Within SOGGA, AgCu3Ni6Ca2 (Imm2) (-0.75% [001] uniaxial strain) is found to have a density of states within about 0.4 eV of the Fermi energy of 0.989 states/eV per atom, an E(ε) − E(0) of 0.393 meV per atom and a longitudinal stress in uniaxial tension (+) or compression (−) of -1.196 GPa.
Within DFT (r2SCAN), VO2 (Pa-3) (on the lattice of SnO2) is found to have a density of states within about 0.4 eV of the Fermi energy of 0.701 states/eV per atom, a spin polarisation near the Fermi level of 100 % and a highest spin magnetic moment among all atomic sites of 1.434 μ_B.
Within MS1, MoSeTe (Pm) (-0.5% equibiaxial strain in (001)) is found to have a density of states within about 0.4 eV of the Fermi energy of 0.269 states/eV per atom.
Co2Au5Si (Pbam) was studied in MS0, where its density of states within about 0.4 eV of the Fermi energy equals 0.522 states/eV per atom, its spin polarisation near the Fermi level equals -45.38 % and its highest spin magnetic moment among all atomic sites equals 1.783 μ_B.
Hf4CN (I41md) was studied in DFT (LDA), where its density of states within about 0.4 eV of the Fermi energy equals 0.508 states/eV per atom.
MnHf6AsP (P-6) (magnetic ordering: ferromagnetic) was studied in DFT-PBEsol, where its density of states within about 0.4 eV of the Fermi energy equals 0.804 states/eV per atom and its spin polarisation near the Fermi level equals 0.10 %.
Pt3CoW2Ti2Si8 (C2/m) (at 8 gigapascals) was studied in DFT-PBEsol, where its density of states within about 0.4 eV of the Fermi energy equals 0.440 states/eV per atom.
Ag2CoGeSe4 (Pmn21) (spins 90° spiral) was studied in DFT (LDA) (remark: doubtful: this method may have relaxed the cell to another structure than the given one), where its density of states within about 0.4 eV of the Fermi energy equals 0.579 states/eV per atom, its highest spin magnetic moment among all atomic sites equals 1.532 μ_B and its relative energy vs. the run started with all spins parallel equals -24.52 meV per Co atom.